Computed values

According to ωB97X-D3(BJ), gaseous XeF4 (name: xenon tetrafluoride) has a Hirshfeld charge on Xe of 0.95 e and a net charge on each F atom from Hirshfeld population analysis of -0.24 e.